r²SCAN+rVV10 predicts that Ba2H2O (P-3m1) has a ρ of 4.84 g/cm3, a formation energy ΔE_cp relative to the most competing phases of 75 meV atom⁻¹ and a cohesive energy of 3.85 eV/atom. vdW-DF-cx predicts that KCaI3 (Cmcm) has a ρ of 3.90 g/cm3 and a formation energy ΔE_cp relative to the most competing phases of -8 meV atom⁻¹. Experiment gives it a density of 3.81 g/cm³. GGA-PBE gives MnTiF6 (R-3) a ρ of 2.87 g/cm3, a formation energy ΔE_cp relative to the most competing phases of -67 meV atom⁻¹ and a cohesive energy of 5.06 eV/atom. Experimentally, MnTiF6 (VF3 type, R-3c) has a density of 3.09 g/cm³ (powder, X-ray density). r²SCAN+U gives VCl3 (P-1) a ρ of 2.65 g/cm3 and a formation energy ΔE_cp relative to the most competing phases of -66 meV atom⁻¹. When VCl3 (R-3) is measured, the density is 2.87 g/cm³ (X-ray density). GGA-PBE predicts that Li3As (Fm-3m) has a ρ of 2.76 g/cm3 and a cohesive energy of 2.65 eV/atom. In experiments on Li3As (P63/mmc), the density is 2.45 g/cm³ (X-ray density). r²SCAN+U gives Sr2MnTeO6 (R-3) a ρ of 5.78 g/cm3 and a formation energy ΔE_cp relative to the most competing phases of -45 meV atom⁻¹. r²SCAN predicts that Ti3SnB4 (Pmmm) (spin-restricted) has a ρ of 5.21 g/cm3, a cohesive energy of 5.99 eV/atom and a density of states at the Fermi level of 0.31 per eV per atom. r²SCAN+U+rVV10 predicts that CrF2 (P2_1/c) has a ρ of 4.11 g/cm3 and a formation energy ΔE_cp relative to the most competing phases of 31 meV atom⁻¹. Experiment gives CrF2 (monoclinic, P21/c) a density of 3.79 g/cm³. r²SCAN+rVV10 gives LuTh2Te7 (P21/m) (no spin) a ρ of 7.83 g/cm3, a cohesive energy of 4.74 eV/atom and a density of states at the Fermi level of 0.096 per eV per atom. r²SCAN+rVV10 predicts that NaVF3 (Fdd2) has a ρ of 3.28 g/cm3, a formation energy ΔE_cp relative to the most competing phases of 69 meV atom⁻¹ and a cohesive energy of 4.73 eV/atom. GGA-PBE predicts that Cs3BO3 (P6_3/mmc) has a ρ of 4.30 g/cm3, a formation energy ΔE_cp relative to the most competing phases of 24 meV atom⁻¹ and a cohesive energy of 4.36 eV/atom. GGA-PBE predicts that CsRbSe (F-43m) has a ρ of 3.42 g/cm3, a formation energy ΔE_cp relative to the most competing phases of 9 meV atom⁻¹ and a cohesive energy of 2.43 eV/atom. r²SCAN+rVV10 gives ordered Bi2Te1.5Se1.5 (R-3m) a ρ of 7.53 g/cm3, a formation energy ΔE_cp relative to the most competing phases of 1 meV atom⁻¹ and a cohesive energy of 2.95 eV/atom. GGA-PBE gives NaB3O5 (P21) a ρ of 2.26 g/cm3 and a cohesive energy of 6.30 eV/atom. In experiments on (Na2O)0.25(B2O3)0.75 (alloy, amorphous), the density is 2.266 g/cm³ (annealed glass, batch composition, Archimedes in kerosene). r²SCAN predicts that UNi2Si2 (I4/mmm) has a ρ of 9.15 g/cm3, a formation energy ΔE_cp relative to the most competing phases of -98 meV atom⁻¹, a cohesive energy of 5.52 eV/atom and a density of states at the Fermi level of 0.56 per eV per atom. r²SCAN+U predicts that Cs7V2F11 (P-6) has a ρ of 4.32 g/cm3 and a formation energy ΔE_cp relative to the most competing phases of 211 meV atom⁻¹.